KSb (P21/c), Sn on Sb's site, site 4e at 0.32 0.17 0.62 | r²SCAN+rVV10 with HSE06 band edges | no. of unpaired e⁻ (charge +1) 0.00 | no. of unpaired e⁻ (charge 0) 1 | no. of unpaired e⁻ (charge -1) 0.00
monoclinic palladium nitrate (P2_1/c, monoclinic), Pd diffusion via vacancies, ion charge: 2, path: the easiest | r²SCAN+rVV10 on a learned potential's paths | migration energy 1.57 eV
monoclinic Cu3GaAl2Se6 (C2, monoclinic), (11-2) slab, top layer 3 Cu, then 3 Se, 3 Cu, 3 Se and 3 Al, from the bulk band edges | r2SCAN meta-GGA | electron affinity χ 4.01 eV
rhombohedral calcium orthoborate (R-3c, rhombohedral), vacancy on the B sublattice | r²SCAN with HSE06 band edges | full width at half maximum of the emission band at room temperature for electron capture at charge -2 0.72 eV
tetragonal BeGeAs2 (I-42d, tetragonal), Sb replacing Ge | r²SCAN with HSE06 band edges | no. of unpaired e⁻ (charge +1) 0.00 | no. of unpaired e⁻ (charge 0) 1
monoclinic Ba3Si4P6 (P2_1/m, monoclinic), N replacing P, Wyckoff position 4f (0.29, 0.0, 0.18), growth conditions most favorable for the defect | r²SCAN with HSE06 band edges | energy of defect formation with the Fermi level at the gap centre 1.23 eV
β-silicon nitride, Al replacing Si | HSE06 hybrid DFT (remark: shallow levels aren't counted) | max. stable charge state 0 e | lowest stable charge state q_min -1 e
orthorhombic Bi2Fe2Ga2O9 (Pbam, orthorhombic), (001) slab, top layer a half layer of Bi2O2, then 2 O, from the bulk band edges | HSE06 hybrid DFT | ionization energy 5.54 eV
rutile magnesium fluoride (P4_2/mnm, tetragonal), Y replacing Mg | HSE06 hybrid DFT (remark: further charges may be stable) | E_ZPL (hole capture, initial charge 0) 8.76 eV | Franck–Condon relaxation energy on hole trapping by the 0 charge state 1.47 eV | average phonon energy for hole capture in charge state 0 57 meV | lower bound to the Huang-Rhys S factor for hole capture at a centre in charge state 0 25.6 | classical hole capture barrier from the configuration coordinate diagram (initial charge 0) 9.07 eV | PL band maximum ħω_max for radiative capture of a VBM hole in charge state 0 7.30 eV
chalcopyrite GaAlAs2 (I-42d), (110) surface, ending in GaAlAs2 over GaAlAs2, from the bulk band edges | r2SCAN meta-GGA | ionization energy 5.37 eV
tetragonal diiron boride, single ruthenium impurity atom | r2SCAN meta-GGA (remark: it replaces Fe) | enthalpy of dissolution per solute atom at saturation 0.30 eV | solute-induced volume change 3.9 Å³ per solute atom | magnetic moment of the solute atom 0.6 μB
monoclinic Sc4Te4Se (C2/m, monoclinic), (101) slab, top layer Sc4Te4Se, then Sc4Te4Se | r²SCAN+rVV10 | mean in-plane tensile surface stress 1.0 N/m